Simulation summary

## Ti₂GaC in R-3m
r2SCAN meta-GGA results
nearest neighbours (Ti–C): 2.11 Å
nearest neighbours (Ti–Ga): 2.82 Å

## ZrRh₆Ge₄ in P-6m2
r2SCAN meta-GGA results
electrons per atom (filled shells, Ge 4p): 2.7
band centre from the Fermi level (filled shells, Ge 4p): -4.30 eV

## Ru₅Ir₃ in Pmm2
r2SCAN meta-GGA results
states at Fermi level with spin-orbit coupling: 0.80 per eV per atom
cohesive energy with spin-orbit coupling: 6.24 eV/atom

## tellurium dioxide (TeO₂) in Pmc2₁
r²SCAN+rVV10 results
electrons per atom (filled shells, Te 5s): 1.4
band centre from the valence band top (filled shells, Te 5s): -8.26 eV
electrons per atom (filled shells, Te 5p): 1.9
band centre from the valence band top (filled shells, Te 5p): -4.46 eV
electrons per atom (filled shells, O 2p): 5.0
band centre from the valence band top (filled shells, O 2p): -2.83 eV

## YNiPdGe₂ in I-4m2
r2SCAN meta-GGA results
permittivity at 633 nm (ε1): 0.00
permittivity at 633 nm (ε2): 9.7

## BaCuZn in P-6m2
r2SCAN meta-GGA results
plasma frequency: 4.88 eV
rms Fermi velocity: 6.21 ×10⁵ m/s
resistivity times mean free path: 14.1 ×10⁻¹⁶ Ω m²
lowest plasma frequency: 4.05 eV
highest plasma frequency: 5.24 eV
resistivity times mean free path along best axis: 13.3 ×10⁻¹⁶ Ω m²

## PtSiP in Pbca
r²SCAN shifted to the HSE06 gap results
refractive index at long wavelengths: 4.34
electronic permittivity: 18.8
refractive index at 589 nm: 4.58
birefringence at long wavelengths: 0.410
birefringence at 589 nm: 0.405
onset of direct absorption at 1 per μm: 1.10 eV

## Na₃BaSr₂Sb₂As in Amm2
r²SCAN+rVV10 shifted to the HSE06 gap results
refractive index at long wavelengths: 2.84
electronic permittivity: 8.04
refractive index at 589 nm: 3.65
birefringence at long wavelengths: 0.012
birefringence at 589 nm: 0.207
onset of direct absorption at 1 per μm: 1.68 eV

## Sr₃PbS₄ in Pmmm
r²SCAN+rVV10 results
hole mass (along b): 0.22 m_e
hole mass (along c): 0.91 m_e
hole mass (along a): 1.3 m_e

## In₃Ga₃Bi in R-3
r2SCAN meta-GGA results
energy of formation: 0.09 eV per atom

## Mg₃MnSe₄ in Pmn2₁
r²SCAN+rVV10 results
hole mass (along b): 2.0 m_e
hole mass (along c): 2.9 m_e
hole mass (along a): 4.7 m_e

## Pd8Ga2Bi in C2/m
r2SCAN meta-GGA results
mean Bader charge (Pd): -0.25 e
mean Bader charge (Ga): 0.69 e
mean Bader charge (Bi): 0.58 e

## SrCaPdAg in Amm2
r2SCAN meta-GGA results
colour CIELAB (L*): 81
colour CIELAB (a*): 1
colour CIELAB (b*): 9
colour CIELAB (C*): 9

## LaAg in Pnma
r2SCAN meta-GGA results
mean Bader basin volume (La): 27.0 Å³
mean Bader basin volume (Ag): 30.4 Å³

## Ba5ZnIn2 in Pbam
r2SCAN meta-GGA results
electrons per atom (filled shells, In 5p): 3.2
band centre from the Fermi level (filled shells, In 5p): -0.83 eV

## CaMg₂Au₃ in P4/mmm
r2SCAN meta-GGA results
volume: 19.4 Å³ per atom